1. amorphous SiO2 with 4.1 OH per nm², band of the symmetric C-H stretch of CH3 bonded to C (one mode per cell) at the reacting site after the step O-H* + Si(nPr)(OMe)3 → O-Si(nPr)(OMe)2* + MeOH, 1.5 nm² cell: rev-vdW-DF2 (remark: one small patch, and a learned potential made the glass; the product may have lower forms) mean bond distance of the stretching bonds 1.102 Å
2. otherwise clean Si(001)-(2×1) surface, band of the Si-Si stretch of Si bonded to two Si (mixed with the motion of the slab's own bonds; one mode per cell) at the reacting site after the step SiH2* → Si* + H2(g) (bridging the two atoms of one dimer (Si and Si)), supercell cross-section 2.4 nm²: r2SCAN+rVV10 (remark: the product may have lower forms) mean bond distance of the stretching bonds 2.292 Å, longitudinal Cartesian force constant between the bonded atoms 9.0 eV/Å²